{"compound": "tetragonal Ti5InSb2", "space_group": "I4/mcm", "method": "r2SCAN", "remark": "metallic, and in good metals electrons carry most of the heat", "ratio of bulk modulus to shear modulus": 1.85, "longitudinal sound velocity [km s⁻¹]": 5.59, "transverse sound velocity [km s⁻¹]": 3.14, "average acoustic velocity [km s⁻¹]": 3.49, "Debye temperature [K]": 392, "minimum lattice thermal conductivity κ_min [W/(m·K)]": 0.94}
{"compound": "MgPtO3", "space_group": "R3c", "method": "r2SCAN", "Eg (r2SCAN, no SOC) [eV]": 1.61}
{"compound": "Sc6CN2S3", "space_group": "C2/m", "method": "r2SCAN", "C-site Vzz [×10²¹ V/m²]": 0.18, "asymmetry parameter of the electric field gradient at C": 0.05, "N-site Vzz [×10²¹ V/m²]": 0.03}
{"compound": "monoclinic ScVO2(SeO3)2", "space_group": "P2_1/c", "method": "r2SCAN", "shear modulus of elasticity [GPa]": 29.7, "E [GPa]": 70.5, "Poisson's ratio (μ)": 0.19, "volumetric mass density [g/cm³]": 3.89, "bulk modulus −V(∂P/∂V) [GPa]": 37.3, "Ranganathan–Ostoja-Starzewski anisotropy index": 0.28, "observed": "density = 3.647 g/cm³ (β, calculated from X-ray cell)"}
{"compound": "monoclinic ZnInGa2", "space_group": "P2_1/m", "method": "r2SCAN", "electron occupation of the 4s subshell per gallium atom": 1.3, "occupied Ga 4s band center relative to the Fermi level [eV]": -5.60, "electron occupation of the 4p subshell per gallium atom": 2.1, "occupied Ga 4p band center relative to the Fermi level [eV]": -3.80}
{"compound": "monoclinic BaLaTcN4", "space_group": "P2_1/m", "method": "r2SCAN", "La quadrupolar coupling magnitude [MHz]": 58.1, "highest La NQR frequency [MHz]": 11.8, "Tc-site Vzz [×10²¹ V/m²]": -5.46, "asymmetry parameter of the electric field gradient at Tc": 0.02, "Tc quadrupolar coupling magnitude [MHz]": 17.0, "highest Tc NQR frequency [MHz]": 2.84}
{"compound": "tetragonal RuAuAl2", "space_group": "P4/mmm", "system": "99Ru Mössbauer effect", "method": "r2SCAN", "Ru isomer shift δ (vs. Ru metal) [mm/s]": -0.50, "Ru quadrupole interaction eQV_zz [mm/s]": 0.18, "Ru-site Vzz [×10²¹ V/m²]": 2.38, "asymmetry parameter of the electric field gradient at Ru": 0.00}
{"compound": "C11H13N5O5", "space_group": "P1", "method": "r2SCAN+rVV10", "convex hull distance ΔE_hull [meV atom⁻¹]": 180, "cohesive energy Ec [eV/atom]": 4.89, "volumetric mass density [g/cm³]": 1.74}
{"compound": "monoclinic Ba2In2Bi2As", "space_group": "C2/m", "method": "r2SCAN+rVV10", "average Bader volume of Ba [Å³]": 29.6, "average Bader volume of In [Å³]": 27.7, "average Bader volume of Bi [Å³]": 42.3, "average Bader volume of As [Å³]": 34.3}
{"compound": "triclinic C9H14F6N3P", "space_group": "P-1", "method": "HSE06", "calculated band-gap energy [eV]": 5.8}
{"compound": "tetragonal Co4PdPt5", "space_group": "P4/mmm", "method": "r2SCAN", "unscreened free-carrier plasma energy ħω_p [eV]": 6.51, "minimum Drude plasma frequency over polarization directions [eV]": 5.04, "Q_LSP (−ε′/ε″) at 633 nm": 0.43, "solar-weighted absorptance of an optically thick sample [%]": 29, "luminous transmittance of a 10 nm thick film [%]": 17, "width of the hyperbolic region [eV]": 0.00}
{"compound": "Cs3SiF7", "space_group": "P4/mbm", "method": "r2SCAN", "first-order pressure coefficient of the electronic gap [meV/GPa]": 176, "calculated dE_g/d ln V [eV]": -4.74, "calculated direct-gap volume deformation potential aV [eV]": -4.74, "bulk modulus −V(∂P/∂V) [GPa]": 26.9}
{"compound": "GaIrCl6", "space_group": "C2", "method": "r2SCAN+rVV10", "in-plane electron mass [m₀]": 4.8, "conduction-band density-of-states effective mass [m₀]": 11, "NC (300 K) [cm^-3]": 8.6e+20, "energy of the next conduction band above the lowest one [eV]": 0.07, "effective mass of holes [m₀]": 2.4, "in-plane effective mass of holes [m₀]": 2.3}
{"compound": "Ni3Cu2Zn2", "space_group": "C2/m", "method": "r2SCAN", "ρ × λ (worst axis) [×10⁻¹⁶ Ω m²]": 9.20}
{"compound": "monoclinic La2Pt6Si", "space_group": "C2/m", "method": "r2SCAN", "plasma energy ħω_p [eV]": 3.70, "root-mean-square Fermi velocity [×10⁵ m/s]": 5.14, "interconnect figure of merit ρλ [×10⁻¹⁶ Ω m²]": 19.7, "lowest Drude plasma frequency [eV]": 3.27, "maximum plasma frequency [eV]": 4.00, "best-axis ρλ [×10⁻¹⁶ Ω m²]": 16.6}
{"compound": "rhombohedral KTlAl2Cl8", "space_group": "R-3", "method": "r2SCAN+rVV10", "effective hole mass parallel to the ab plane [m₀]": 10, "mh* (∥ c) [m₀]": 5.1}